DFT results

When Ba₂GaAgO₄ (P4/mmm) is calculated with SevenNet-0 (machine-learned potential), the C44 is 16.31 GPa, the ν (Hill average) is 0.322, the longitudinal wave velocity of the polycrystalline aggregate is 4.179 km s⁻¹, the S-wave velocity of the polycrystalline material is 2.143 km s⁻¹ and the Debye temperature (elastic) is 276.4 K. When Nb₄HgAlC₂ (P6̄m2) is calculated with PET-OMat-S (machine-learned potential), the C44 is 89.89 GPa, the ν (Hill average) is 0.264, the longitudinal wave velocity of the polycrystalline aggregate is 5.723 km s⁻¹, the S-wave velocity of the polycrystalline material is 3.241 km s⁻¹ and the Debye temperature (elastic) is 430.8 K. We ran MACE-MPA-0 (machine-learned potential) on W2PtAl3 (R-3m) and found that its C44 is 77.98 GPa, its ν (Hill average) is 0.394, its longitudinal wave velocity of the polycrystalline aggregate is 5.378 km s⁻¹, its S-wave velocity of the polycrystalline material is 2.248 km s⁻¹ and its Debye temperature (elastic) is 311.4 K. We ran PET-OMat-S (machine-learned potential) on Cu6SnGe (P4/mmm) and found that its C44 is 38.99 GPa, its ν (Hill average) is 0.377, its longitudinal wave velocity of the polycrystalline aggregate is 4.197 km s⁻¹, its S-wave velocity of the polycrystalline material is 1.866 km s⁻¹ and its Debye temperature (elastic) is 262.2 K. We ran SevenNet-0 (machine-learned potential) on TaCo3 (P63/mmc) and found that its C44 is 34.75 GPa, its ν (Hill average) is 0.403, its longitudinal wave velocity of the polycrystalline aggregate is 4.712 km s⁻¹, its S-wave velocity of the polycrystalline material is 1.901 km s⁻¹ and its Debye temperature (elastic) is 280.1 K. We ran PET-OMat-S (machine-learned potential) on Nd₂Ni₄AlSi₃ (P4̄m2) and found that its C44 is 75.40 GPa, its ν (Hill average) is 0.310, its longitudinal wave velocity of the polycrystalline aggregate is 5.441 km s⁻¹, its S-wave velocity of the polycrystalline material is 2.854 km s⁻¹ and its Debye temperature (elastic) is 377.7 K. When BeCP₂ (I4̄2d) is calculated with PET-OMat-S (machine-learned potential), the C44 is 17.02 GPa, the ν (Hill average) is 0.304, the longitudinal wave velocity of the polycrystalline aggregate is 5.755 km s⁻¹, the S-wave velocity of the polycrystalline material is 3.052 km s⁻¹ and the Debye temperature (elastic) is 378.3 K. We ran MACE-MPA-0 (machine-learned potential) on Zr₂SnB (R3̄m) and found that its C44 is 18.49 GPa, its ν (Hill average) is 0.322, its longitudinal wave velocity of the polycrystalline aggregate is 4.000 km s⁻¹, its S-wave velocity of the polycrystalline material is 2.049 km s⁻¹ and its Debye temperature (elastic) is 255.4 K.